Computed values

Task: estimate the DFT (r2SCAN) result for AuTl in Pnma, No. 62.
Answer: density of states N(E) averaged over approximately E_F ± 0.2 eV 0.304 states/eV per atom

Task: estimate the DFT (LDA) result for CuGa₂AlO₅ in P3m1, No. 156.
Answer: density of states N(E) averaged over approximately E_F ± 0.2 eV 0.396 states/eV per atom

Task: estimate the WC result for HgBiSb in C2/m.
Answer: density of states N(E) averaged over approximately E_F ± 0.2 eV 0.350 states/eV per atom

Q: What does TASK give for Pd₃Au₃In₂ in Pmmm, No. 47 (uniaxial [001] strain of -0.5%) (remark: doubtful: the k-mesh, or the interpolation on it, may be too coarse)?
A: The density of states N(E) averaged over approximately E_F ± 0.2 eV is 0.340 states/eV per atom.

Task: estimate the MS0 result for Ti5Ni3 in P4/mmm (+1.2% biaxial strain in the (001) plane).
Answer: density of states N(E) averaged over approximately E_F ± 0.2 eV 0.921 states/eV per atom

Q: What does r²SCAN+D3(BJ) give for SeTe in C2/m, No. 12 (-2% isotropic strain within the (001) plane)?
A: The density of states N(E) averaged over approximately E_F ± 0.2 eV is 0.248 states/eV per atom, the ⟨v_F⟩ is 8.139 10⁵ m/s, the strain energy E_s is 4.938 meV/atom and the average in-plane normal stress (+ tensile, − compressive) is -1.359 GPa.

Q: What does DFT (r2SCAN) give for MoNbCN in C2/m, No. 12?
A: The density of states N(E) averaged over approximately E_F ± 0.2 eV is 0.447 states/eV per atom.

Task: estimate the MS2 result for NiAs-type MoN in P63/mmc.
Answer: density of states N(E) averaged over approximately E_F ± 0.2 eV 0.460 states/eV per atom and ⟨v_F⟩ 7.064 10⁵ m/s

Q: What does DFT-PBEsol give for PbRhF₆ in R3̄, No. 148 (in the SnRhF₆ lattice)?
A: The density of states N(E) averaged over approximately E_F ± 0.2 eV is 0.811 states/eV per atom, the spin polarization ratio near the Fermi energy is -76.23 % and the largest on-site spin moment is 0.606 μ_B.

Task: estimate the WC result for Cu₃In₂Bi in Amm2, No. 38.
Answer: density of states N(E) averaged over approximately E_F ± 0.2 eV 0.352 states/eV per atom

Q: What does LAK give for CaAuBi in P6₃mc, No. 186 (+3% isotropic strain within the (0001) plane)?
A: The density of states N(E) averaged over approximately E_F ± 0.2 eV is 0.156 states/eV per atom, the strain energy E_s is 15.27 meV/atom and the average in-plane normal stress (+ tensile, − compressive) is 2.718 GPa.

Q: What does SCAN+rVV10 give for Mg₂ZrAu₂Ga₂ in R3̄m, No. 166?
A: The density of states N(E) averaged over approximately E_F ± 0.2 eV is 0.371 states/eV per atom.